Relaxed structures from a DFT study of Cr on Mo's site in free-standing monolayer MoSSe (Janus 2H)

They can include metastable forms and reference structures, such as a clean host or a free molecule. Learned potentials proposed many of the starting structures, and made any amorphous part.

A slab (CrMo35S36Se36, charge -2, net moment 2 μB), relaxed in rev-vdW-DF2:
108
Lattice="19.416 0 0 -9.708 16.8147 0 0 0 19" pbc="T T F"
Se 3.236 1.87 7.883
Se 6.47 1.87 7.876
Se 9.708 1.866 7.878
Se 12.946 1.87 7.876
Se 16.18 1.87 7.883
Se -1.609 4.661 7.871
Se 1.609 4.661 7.871
Se 4.853 4.67 7.879
Se 8.087 4.67 7.879
Se 11.329 4.67 7.879
Se 14.564 4.67 7.879
Se -3.232 7.471 7.876
Se 0 7.467 7.88
Se 3.232 7.471 7.876
Se 6.47 7.476 7.88
Se 9.708 7.476 7.882
Se 12.946 7.476 7.88
Se -4.851 10.277 7.876
Se -1.618 10.272 7.872
Se 1.618 10.272 7.872
Se 4.851 10.277 7.876
Se 8.089 10.285 7.881
Se 11.328 10.285 7.881
Se -6.468 13.088 7.872
Se -3.232 13.076 7.875
Se 0 13.074 7.874
Se 3.232 13.076 7.875
Se 6.468 13.088 7.872
Se 9.708 13.092 7.881
Se -8.105 15.896 7.906
Se -4.856 15.876 7.867
Se -1.619 15.879 7.875
Se 1.619 15.879 7.875
Se 4.856 15.876 7.867
Se 8.103 15.895 7.904
Se 0 1.768 7.962
Mo 3.279 0.014 9.588
Mo 16.138 0.013 9.587
Mo 1.652 2.826 9.595
Mo 4.859 2.804 9.588
Mo 8.092 2.801 9.583
Mo 11.324 2.801 9.583
Mo 14.557 2.804 9.588
Mo 17.765 2.826 9.595
Mo -3.223 5.607 9.584
Mo 0 5.601 9.586
Mo 3.224 5.607 9.584
Mo 6.469 5.609 9.584
Mo 9.708 5.604 9.585
Mo 12.947 5.608 9.584
Mo -4.849 8.41 9.583
Mo -1.616 8.411 9.581
Mo 1.616 8.411 9.581
Mo 4.849 8.409 9.583
Mo 8.087 8.413 9.584
Mo 11.329 8.413 9.584
Mo -6.462 11.216 9.583
Mo -3.231 11.208 9.58
Mo 0 11.204 9.58
Mo 3.231 11.208 9.58
Mo 6.463 11.216 9.583
Mo 9.708 11.218 9.585
Mo -8.076 14.001 9.585
Mo -4.846 14.011 9.582
Mo -1.614 14.008 9.58
Mo 1.614 14.008 9.58
Mo 4.845 14.011 9.582
Mo 8.076 14.001 9.584
Cr 9.705 16.706 9.601
Mo -3.235 16.804 9.582
Mo 0 16.81 9.582
Mo 3.235 16.804 9.582
S 0 1.766 11.035
S 3.247 1.869 11.125
S 6.477 1.862 11.115
S 9.708 1.864 11.114
S 12.94 1.862 11.115
S 16.17 1.868 11.124
S -1.613 4.675 11.133
S 1.613 4.675 11.133
S 4.849 4.676 11.115
S 8.087 4.67 11.115
S 11.329 4.67 11.115
S 14.567 4.676 11.115
S -3.23 7.475 11.116
S 0 7.475 11.113
S 3.23 7.475 11.116
S 6.468 7.477 11.115
S 9.708 7.477 11.114
S 12.948 7.477 11.115
S -4.848 10.278 11.115
S -1.616 10.276 11.116
S 1.616 10.276 11.116
S 4.848 10.278 11.115
S 8.086 10.284 11.114
S 11.33 10.284 11.113
S -6.462 13.082 11.121
S -3.229 13.074 11.114
S 0 13.073 11.113
S 3.228 13.074 11.114
S 6.462 13.082 11.12
S 9.708 13.09 11.115
S -8.11 15.899 11.077
S -4.843 15.872 11.126
S -1.616 15.874 11.115
S 1.616 15.874 11.115
S 4.843 15.872 11.125
S 8.108 15.897 11.079

A slab (CrMo80S81Se81, charge -2, net moment 2 μB), relaxed in r2SCAN+rVV10:
243
Lattice="29.1328 0 0 -14.5664 25.2298 0 0 0 19" pbc="T T F"
Se 3.239 1.87 7.903
Se 6.473 1.866 7.894
Se 9.71 1.866 7.889
Se 12.948 1.867 7.886
Se 16.185 1.867 7.886
Se 19.423 1.866 7.889
Se 22.661 1.866 7.894
Se 25.894 1.869 7.903
Se -1.61 4.666 7.885
Se 1.61 4.665 7.886
Se 4.849 4.672 7.896
Se 8.087 4.669 7.892
Se 11.327 4.671 7.889
Se 14.567 4.672 7.888
Se 17.806 4.671 7.889
Se 21.046 4.669 7.892
Se 24.284 4.672 7.896
Se -3.232 7.475 7.888
Se 0 7.472 7.893
Se 3.232 7.475 7.888
Se 6.469 7.474 7.889
Se 9.708 7.474 7.889
Se 12.947 7.476 7.889
Se 16.186 7.476 7.889
Se 19.425 7.474 7.889
Se 22.664 7.474 7.889
Se -4.853 10.279 7.884
Se -1.617 10.28 7.882
Se 1.617 10.28 7.882
Se 4.853 10.279 7.884
Se 8.09 10.279 7.886
Se 11.329 10.281 7.888
Se 14.567 10.282 7.888
Se 17.805 10.281 7.888
Se 21.043 10.279 7.886
Se -6.472 13.083 7.882
Se -3.236 13.082 7.879
Se 0 13.083 7.879
Se 3.236 13.082 7.879
Se 6.472 13.082 7.882
Se 9.71 13.085 7.886
Se 12.948 13.088 7.888
Se 16.185 13.088 7.888
Se 19.423 13.085 7.886
Se -8.09 15.887 7.884
Se -4.853 15.885 7.88
Se -1.618 15.885 7.877
Se 1.617 15.885 7.877
Se 4.853 15.884 7.879
Se 8.09 15.887 7.884
Se 11.329 15.893 7.888
Se 14.567 15.896 7.891
Se 17.804 15.893 7.889
Se -9.705 18.691 7.887
Se -6.468 18.687 7.882
Se -3.234 18.686 7.879
Se 0 18.686 7.877
Se 3.233 18.686 7.879
Se 6.468 18.686 7.882
Se 9.705 18.691 7.887
Se 12.947 18.702 7.895
Se 16.186 18.702 7.895
Se -11.318 21.497 7.889
Se -8.083 21.489 7.889
Se -4.849 21.488 7.882
Se -1.616 21.489 7.88
Se 1.616 21.489 7.88
Se 4.849 21.488 7.882
Se 8.083 21.489 7.888
Se 11.318 21.496 7.889
Se 14.567 21.512 7.903
Se -12.952 24.308 7.93
Se -9.703 24.29 7.886
Se -6.468 24.291 7.887
Se -3.234 24.292 7.884
Se 0 24.293 7.883
Se 3.234 24.292 7.884
Se 6.467 24.291 7.887
Se 9.702 24.289 7.886
Se 12.949 24.305 7.927
Se 0 1.77 7.985
Mo 3.297 0.015 9.592
Mo 25.836 0.014 9.591
Mo 1.66 2.836 9.597
Mo 4.862 2.806 9.588
Mo 8.097 2.8 9.58
Mo 11.332 2.8 9.577
Mo 14.566 2.801 9.576
Mo 17.801 2.8 9.577
Mo 21.036 2.8 9.58
Mo 24.271 2.806 9.588
Mo 27.475 2.837 9.597
Mo -3.223 5.618 9.582
Mo 0 5.608 9.585
Mo 3.223 5.617 9.581
Mo 6.472 5.61 9.581
Mo 9.71 5.606 9.579
Mo 12.948 5.606 9.577
Mo 16.185 5.606 9.577
Mo 19.423 5.606 9.579
Mo 22.661 5.61 9.581
Mo -4.851 8.416 9.577
Mo -1.619 8.42 9.577
Mo 1.619 8.42 9.577
Mo 4.851 8.416 9.577
Mo 8.09 8.413 9.577
Mo 11.328 8.412 9.577
Mo 14.567 8.412 9.577
Mo 17.805 8.411 9.577
Mo 21.043 8.413 9.577
Mo -6.471 11.216 9.573
Mo -3.234 11.219 9.572
Mo 0 11.22 9.571
Mo 3.235 11.219 9.572
Mo 6.471 11.216 9.573
Mo 9.709 11.216 9.575
Mo 12.947 11.217 9.577
Mo 16.186 11.217 9.577
Mo 19.424 11.216 9.575
Mo -8.088 14.018 9.573
Mo -4.852 14.018 9.57
Mo -1.617 14.019 9.568
Mo 1.617 14.019 9.568
Mo 4.852 14.018 9.57
Mo 8.088 14.018 9.573
Mo 11.327 14.021 9.576
Mo 14.566 14.022 9.578
Mo 17.806 14.021 9.576
Mo -9.703 16.82 9.576
Mo -6.466 16.818 9.572
Mo -3.233 16.818 9.569
Mo 0 16.819 9.568
Mo 3.233 16.818 9.569
Mo 6.466 16.818 9.572
Mo 9.703 16.82 9.576
Mo 12.945 16.825 9.579
Mo 16.188 16.826 9.58
Mo -11.313 19.624 9.581
Mo -8.079 19.617 9.576
Mo -4.847 19.619 9.572
Mo -1.615 19.619 9.569
Mo 1.615 19.619 9.569
Mo 4.847 19.618 9.572
Mo 8.079 19.617 9.576
Mo 11.313 19.624 9.581
Mo 14.566 19.631 9.585
Mo -12.92 22.407 9.59
Mo -9.693 22.421 9.582
Mo -6.459 22.42 9.576
Mo -3.23 22.421 9.573
Mo 0 22.422 9.571
Mo 3.23 22.421 9.572
Mo 6.459 22.42 9.576
Mo 9.692 22.42 9.582
Mo 12.921 22.407 9.59
Cr 14.562 25.109 9.611
Mo -8.079 25.215 9.581
Mo -4.847 25.223 9.577
Mo -1.616 25.226 9.574
Mo 1.616 25.225 9.574
Mo 4.847 25.223 9.577
Mo 8.079 25.215 9.581
S 0 1.775 11.029
S 3.253 1.872 11.115
S 6.483 1.861 11.102
S 9.715 1.863 11.1
S 12.949 1.864 11.098
S 16.184 1.864 11.098
S 19.418 1.863 11.1
S 22.65 1.861 11.102
S 25.881 1.871 11.114
S -1.615 4.686 11.123
S 1.615 4.685 11.123
S 4.85 4.682 11.101
S 8.091 4.671 11.1
S 11.329 4.67 11.099
S 14.566 4.67 11.099
S 17.804 4.67 11.099
S 21.043 4.671 11.101
S 24.283 4.681 11.101
S -3.232 7.485 11.102
S 0 7.485 11.099
S 3.233 7.485 11.102
S 6.47 7.48 11.1
S 9.708 7.477 11.099
S 12.947 7.476 11.099
S 16.186 7.476 11.099
S 19.425 7.477 11.099
S 22.663 7.48 11.1
S -4.851 10.285 11.097
S -1.617 10.288 11.097
S 1.617 10.288 11.097
S 4.852 10.285 11.096
S 8.089 10.282 11.097
S 11.327 10.282 11.098
S 14.566 10.282 11.099
S 17.806 10.282 11.098
S 21.044 10.282 11.098
S -6.469 13.085 11.095
S -3.234 13.086 11.094
S 0 13.087 11.093
S 3.234 13.086 11.093
S 6.469 13.085 11.095
S 9.707 13.086 11.097
S 12.947 13.087 11.098
S 16.186 13.087 11.099
S 19.426 13.086 11.097
S -8.085 15.885 11.097
S -4.849 15.885 11.094
S -1.616 15.885 11.092
S 1.616 15.885 11.092
S 4.849 15.884 11.094
S 8.085 15.885 11.096
S 11.325 15.89 11.099
S 14.566 15.893 11.1
S 17.808 15.89 11.099
S -9.697 18.686 11.101
S -6.462 18.684 11.097
S -3.231 18.684 11.094
S 0 18.685 11.092
S 3.23 18.684 11.093
S 6.462 18.684 11.097
S 9.697 18.686 11.101
S 12.942 18.696 11.101
S 16.191 18.696 11.101
S -11.307 21.487 11.112
S -8.074 21.484 11.1
S -4.845 21.485 11.097
S -1.615 21.486 11.095
S 1.615 21.485 11.095
S 4.845 21.485 11.097
S 8.074 21.483 11.1
S 11.307 21.487 11.112
S 14.566 21.503 11.104
S -12.948 24.304 11.076
S -9.685 24.284 11.116
S -6.46 24.286 11.102
S -3.23 24.288 11.098
S 0 24.289 11.096
S 3.23 24.288 11.098
S 6.46 24.286 11.102
S 9.685 24.283 11.115
S 12.945 24.302 11.078
